We ran r2SCAN on ordered NiSi0.5Ge0.5 [Pmc21] and found that its density of states within about 0.2 eV of the Fermi energy is 0.242 states/eV per atom.
When a thin (100)-oriented layer of intermetallic Pt2Ni3 (around 8 Å thick, {211} surface in the parent cubic setting, substitutional Mn on the outermost Pt sites) is calculated with optB88-vdW, the density of states within about 0.2 eV of the Fermi energy is 1.199 states/eV per atom, the spin polarisation near the Fermi level is -59.73 % and the maximum atom-resolved spin moment is 3.817 μ_B.
We ran rev-vdW-DF2 on titanium niobium silicide (TiNbSi4) [F222] and found that its density of states within about 0.2 eV of the Fermi energy is 0.262 states/eV per atom.
When a (010) slab of iron boride (FeB4) [Pnnm] (5.3 Å thick film) is calculated with LDA, the density of states within about 0.2 eV of the Fermi energy is 0.490 states/eV per atom.